First-principles data

[rev-vdW-DF2] reaction Mo(C6H6)* + O* → Mo* + cyclo[CH(O)CHCHCHCHCH]* on Mo(321) (remark: this method puts whole depositions too far uphill): reaction energy (each species adsorbed separately) = 1.71 eV
[optB88-vdW//rev-vdW-DF2] the reaction cyclo[CH(SiCl2)CHCHCHCH]* → cyclo[CH(SiCl)CHCHCHCH]* + Cl* on Si-terminated TiSi(210) (axes b < c < a) (remark: not checked against measurements): reaction energy (each species adsorbed separately) = -0.10 eV
[optB88-vdW//rev-vdW-DF2] splitting of chemisorbed SiBrI2 into adsorbed SiI2 and a bromine adatom on Si-terminated C54-type TiSi2(111) (remark: not checked against measurements): reaction energy (each species adsorbed separately) = -0.03 eV
[r2SCAN+rVV10//rev-vdW-DF2] surface reaction CH3CHOH_ads → CH3CHO_ads + H_ads on single-crystal Ir(111) (remark: not checked against measurements): reaction energy (each species adsorbed separately) = -0.05 eV
[r2SCAN+rVV10] adsorbate-free Ge(100) reconstructed p(2×2) with buckled dimers, reaction HfCl3* → HfCl2* + Cl* (further dissociation; following HfCl4 → HfCl3* + Cl*; the grafted Hf is bonded to two Ge of the surface), 1.28 nm² surface cell (remark: not checked against measurements; other bonds change too): reaction energy = 0.28 eV
[r2SCAN+rVV10] amorphous HfSiO4, reaction Si-O + H2O → Si-OH + H-O of one molecule with one Si-O bond, at one 1.59 Å bond picked for a low transition state, with the attacked Si bonded to 4 O, and the leaving O to 1 Si and 1 Hf at an angle of 117° to the bond (remark: this method missed its lab check on reaction energies; a learned potential made the glass; other bonds change too; the search is unsure in glasses with a metal; the attacked bond doesn't fully break): reaction energy (from the free gas and the empty glass, negative if favourable) = -0.48 eV
[RPBE//rev-vdW-DF2] surface step CCHCHCHCH(C)O* + O* → CCHCCHCH(C)O* + OH* on the (10-15) face of ruthenium (remark: not checked against measurements): reaction energy (each species adsorbed separately) = 0.90 eV
[r2SCAN+rVV10] pristine Cu(111), reaction Ru(tmm)(CO)3 → Ru(tmm)(CO)2* + CO* (Ru(tmm)(CO)3 = tricarbonyl(trimethylenemethane)ruthenium) at a full inhibitor layer of ethanol (bound by EtOH → C2H5O* + ½ H2; 4.7 per nm²), 1.48 nm² supercell (remark: not checked against measurements; the inhibitors move aside, over an unknown barrier): reaction energy (from the separated reactants to the adsorbed products) = 0.19 eV
[RPBE//rev-vdW-DF2] the reaction Ir(CH3CH(CH2)CH3)F5* + H* → IrF5* + CH3CH(CH3)CH3* on Al/Ir-terminated IrAl(110) (remark: this method puts whole depositions too far uphill; a bond is so stretched that an adsorbate may be little more than its pieces): reaction energy (each species adsorbed separately) = -0.73 eV
[RPBE//rev-vdW-DF2] reaction Ni(iPr-amd)2* → Ni(CH3CH(CH3)NC(CH3)NC(CH3)CH3)(iPr-amd)* + H* on Ni-terminated δ-Ni2Si(100) (axes b < a < c), iPr-amd: N,N'-diisopropylacetamidinate (remark: this method puts whole depositions too far uphill): reaction energy (each species adsorbed separately) = -0.34 eV
[rev-vdW-DF2] reaction Al(CH3CH(CH2)CH3)2(dmap)* → Al(CH3CH(CH2)CH3)2* + dmap* on Al/Ni-terminated NiAl(110), dmap: 1-dimethylamino-2-propoxide (remark: this method puts whole depositions too far uphill): reaction energy (each species adsorbed separately) = 0.40 eV
[r2SCAN+rVV10] Si(111) with a full layer of H, one on each top Si atom, etch step F2(g) → F (on a further H) + F (on a further Si), with the surface's Si-H parted, which frees HF (the first reaction of F2 near the Si-Si back bond of (*Si)3SiF), 1.15 nm² surface cell (remark: not checked against measurements): reaction energy (from the separated reactants to the product) = -6.76 eV
[rev-vdW-DF2//r2SCAN+rVV10] Al(111) with its terrace covered by 5.4 Cl per nm², etch step *AlCl + *Cl → AlCl2(g) (the Al is an adatom, and takes Cl from the terrace), 1.10 nm² surface cell (remark: not checked against measurements; another form of the site takes a further ligand with no barrier; the open-shell product is less sure): reaction energy (to the separated products) = 1.73 eV
[RPBE//rev-vdW-DF2] reaction CH3O* → HCHO* + H* on Si-terminated ZrSi2(021) (axes c < a < b) (remark: not checked against measurements): reaction energy (each species adsorbed separately) = 0.45 eV
[r2SCAN+rVV10] amorphous Si3N4 film surface with NH2 and NH site densities of 4.3 and 4.3 nm⁻², respectively, reaction N-H* + Ru(EtCp)2 → N-Ru(EtCp)* + EtCpH (Ru(EtCp)2 = bis(ethylcyclopentadienyl)ruthenium) at a full inhibitor layer of butyltrihydroxysilane (bound by Si(nBu)(OH)3 + NH2* → SiC4H11O3* + NH3; 3.4 per nm²), less one molecule per cell,, 1.16 nm² supercell (remark: not checked against measurements; its edge-sharing tetrahedra may be unusually reactive; one patch of a glass that a learned potential made; the reference layer relaxed to a lower form; the slab has a lower form): reaction energy (from the separated reactants to the adsorbed products) = 1.67 eV
[r2SCAN+rVV10] a-SiC:H (42 at.% H, Si40C44H60), reaction Si-C + H2 → Si-H + H-C of one molecule with one Si-C bond, at one 2.1 Å bond picked for a low product, with the attacked Si bonded to 4 C, and the leaving C to 4 Si at angles of 98°, 109° and 128° to the bond (remark: this method missed its lab check on reaction energies; the glass is a bond-switching model): reaction energy (from the free gas and the empty glass, negative if favourable) = -0.84 eV
[optB88-vdW//r2SCAN+rVV10] bare W(110), reaction Zr(NMe2)4 → C8H23N4Zr* + H* (by C-H scission; Zr(NMe2)4 = tetrakis(dimethylamido)zirconium) at a full inhibitor layer of aniline (bound by aniline → C6H6N* + ½ H2; 2.0 per nm²), less one molecule per cell,, 1.48 nm² cell (remark: not checked against measurements): reaction energy (from the separated reactants to the adsorbed products) = -3.44 eV
[rev-vdW-DF2] AlF* dissociation to Al* and F* on Al-terminated Al3Ta(110) (remark: this method puts whole depositions too far uphill): reaction energy (each species adsorbed separately) = -0.22 eV
[optB88-vdW//rev-vdW-DF2] SiH3N(CH3)2* dissociation to N(CH3)2* + SiH3* on Si-terminated WSi2(112) (tetragonal phase) (remark: not checked against measurements): reaction energy (each species adsorbed separately) = -0.61 eV
[rev-vdW-DF2] surface reaction RuCl2(CO)3_ads + H_ads → RuCl(CO)3_ads + HCl_ads on Ru/Si-terminated CsCl-structure RuSi(110) (remark: this method puts whole depositions too far uphill): reaction energy (each species adsorbed separately) = 0.58 eV
[RPBE//r2SCAN+rVV10] Si0.5Ge0.5(100)(2×1) with one Cl per dimer atom, etch step (*Si)2(*SiCl)GeCl → the surface without it + GeCl2(g) (GeCl2 leaving, with its neighbour's Cl), reactant-state bonds at one Ge centre: r(Ge–Cl) = 2.16 Å, r(Ge–Si) = 2.40/2.41/2.46 Å, cell area = 1.22 nm² (remark: r2SCAN+rVV10 missed its lab check on desorption; for the first to leave a perfect terrace; one random arrangement of the alloy; other bonds change too): reaction energy (to the separated products) = 2.69 eV
[RPBE//r2SCAN+rVV10] clean Si(001)-2×1, reaction Si2H6(g) → Si2H5* + H* (dissociative adsorption; Si2H5 goes to the Si atom and H to the As atom) at the two atoms of one dimer (bare Si and bare As), 2.36 nm² cell (remark: not checked against measurements; its electronic state is in doubt): reaction energy (from the separated reactants to the product) = -0.39 eV
[rev-vdW-DF2//r2SCAN+rVV10] otherwise clean Al0.25Ga0.75N(10-10), reaction CH3* + H* → CH4(g) (recombinative desorption) at two bonded surface atoms (Ga-CH3 and N-H), 1.29 nm² cell (remark: not checked against measurements; one random arrangement of the alloy): reaction energy (to the separated products) = 1.53 eV, reaction energy (to the adsorbed products, before desorption) = 1.33 eV, desorption energy of the gaseous product = 0.20 eV
[RPBE//r2SCAN+rVV10] hydroxylated α-Al2O3(0001), with 15.3 bridging OH per nm², reaction O-H* + O-ZnEt* → (O)2Zn* + C2H6 (later ligand exchange; following O-H* + ZnEt2 → O-ZnEt* + C2H6; the grafted Zn is bonded to one O and two OH of the surface), 1.37 nm² cell (remark: not checked against measurements): reaction energy (to the separated products) = 0.23 eV, reaction energy (to the adsorbed products, before desorption) = 0.38 eV, desorption energy of the gaseous product = -0.15 eV
[rev-vdW-DF2//r2SCAN+rVV10] methyl-terminated amorphous SiO2 with residual OH (2.8 Si-CH3 and 1.4 OH per nm²), a model of SiOCH, reaction O-H* + HfCp2Me2 → O-Hf(C5H5)Me2* + CpH (HfCp2Me2 = bis(cyclopentadienyl)dimethylhafnium), 1.45 nm² supercell (remark: not checked against measurements; one patch of a glass that a learned potential made; the slab may have a lower form): reaction energy (from the separated reactants to the adsorbed products) = -0.80 eV, reaction energy (from the separated reactants to the separated products) = -0.40 eV, desorption energy of the gaseous product = 0.39 eV
[rev-vdW-DF2] dissociation step *CHCCHCHC → *CCHCHC + *CH on the (111) facet of Rh (remark: not checked against measurements): reaction energy (each species adsorbed separately) = -0.42 eV
[optB88-vdW//r2SCAN+rVV10] amorphous InGaZnO4 with 6.9×10¹⁴ OH/cm², reaction O-H* + HfCl4 → O-HfCl3* + HCl at a full inhibitor layer of aniline (bound by aniline + OH* → C6H6N* + H2O; 4.3 per nm²), less one molecule per cell,, 1.16 nm² supercell (remark: not checked against measurements; one patch of a glass that a learned potential made; the slab has a lower form): reaction energy (from the separated reactants to the separated products) = -0.42 eV
[PBE0-D3(BJ) on r2SCAN+rVV10 geometries] amorphous SiO2 with one OH group per six Si atoms (Si36O75H6 model), reaction Si-OH + H2O → Si-OH + H2O of one molecule with one Si-OH bond, attack at Si 4-fold coordinated by O, leaving O linked to 1 H and 1 Si with a 116° bond angle, one 1.62 Å bond chosen for low product energy (remark: the same calculation in r2SCAN+rVV10 missed its lab check on reaction energies; the glass is a bond-switching model; an exchange, so it measures only a rearrangement of the glass): reaction energy (from the free gas and the empty glass, with the by-product removed to the gas, negative if favourable) = -0.06 eV
[rev-vdW-DF2 on r2SCAN+rVV10 geometries] porous OSG (SiCOH) with CH3/Si = 2/3 (Si27C18O45H54 cell), reaction Si-CH3 + HF → Si-F + CH4 of one molecule with one Si-CH3 bond, attack on Si bonded to 3 O and 1 C, cleaving one 1.84 Å bond to C that carries 3 H and 1 Si, at 109°, 111° and 113° to that bond, site chosen for low product energy (remark: the same calculation in r2SCAN+rVV10 missed its lab check on reaction energies; the glass is a bond-switching model): reaction energy (from the free gas and the empty glass, with the by-product removed to the gas, negative if favourable) = -1.57 eV
[optB88-vdW//rev-vdW-DF2] reaction Al(N(CH3)2)3* + ScCp2Cl* → Al(N(CH3)2)3Cl* + ScCp2* on Al/Sc-terminated Al3Sc(111) (remark: this method puts whole depositions too far uphill): reaction energy (each species adsorbed separately) = 0.04 eV
[optB88-vdW//rev-vdW-DF2] cyclo[C(CH)CCHCHCH]* → CHCCHCHCHC* on Si-terminated IrSi(011) (b < a < c) (remark: not checked against measurements): reaction energy (each species adsorbed separately) = 0.89 eV
[rev-vdW-DF2//r2SCAN+rVV10] bare TiN(100), reaction aniline → NHPh* + H* (by N-H scission, with the H going to the surface's N), 1.16 nm² cell (remark: not checked against measurements): reaction energy (from the separated reactants to the adsorbed products) = -0.42 eV